Calculated properties

According to PET-MAD-S 1.6 (machine-learned potential), Hg2 Pt1 Zn3 [P4/mmm, no. 123] has a ΔE_f of -0.09 eV atom⁻¹.
At the HSE06 level, ScNiAs [F-43m] shows a computed minimum direct band gap of 1.639 eV.
According to HSE06, KErS2 [R-3m] (remark: not the ground state) has a computed energy band gap of 3.22 eV.
According to PBEsol, ordered PbS₀.₂Se₀.₄Te₀.₄ [R3m, no. 160] has a shear modulus (VRH average) of 29.01 GPa, an isotropic Young's modulus in the Voigt–Reuss–Hill (VRH) scheme of 73.16 GPa, a Voigt-Reuss-Hill Poisson ratio ν_VRH of 0.261, a polycrystalline P-wave velocity of 3.292 km/s and a transverse elastic wave velocity in the polycrystal of 1.873 km/s.
At the r2SCAN+rVV10 level, Pb1 Pt2 Sc1 [Fm3̄m, no. 225] shows a density of states within about 0.2 eV of the Fermi energy of 0.472 states/eV per atom and an average v_F of 7.341 10⁵ m/s.
According to r2SCAN, Ru3 Ta1 Ti2 [P4/mmm, no. 123] has a ΔE_f of -0.70 eV atom⁻¹.
As measured, unstrained CdS (P63mc) has a thermal conductivity of 0.2 W/(cm K), or 20 W/(m K) (300 K). As measured, unstrained CdS (greenockite, P63mc) has a thermal conductivity of 14 W/(m K) (in the basal plane) and a thermal conductivity of 16 W/(m K) (along c). At the PET-OMat-S+D3(BJ) (machine-learned potential) level, wurtzite cadmium(II) sulfide [P6₃mc, no. 186] ([0001]–[11̄00] shear strain: +2.25%) shows a minimum optical phonon frequency ω_min at the Γ point (imaginary modes negative) of 40.67 1/cm, a κ_l,avg (300 K) of 11.55 W/m-K, a κ_L (⊥ c, 300 K) of 10.91 W/m-K, a lattice contribution to the c-axis thermal conductivity at 300 K of 12.85 W/m-K and an average lattice thermal conductivity of the isotopically pure crystal at 300 K of 12.12 W/m-K.
At the EAM (force field) level, Ni1 Pd2 Ti1 [P4/mmm, no. 123] shows a minimum optical phonon frequency ω_min at the Γ point (imaginary modes negative) of 116.4 1/cm.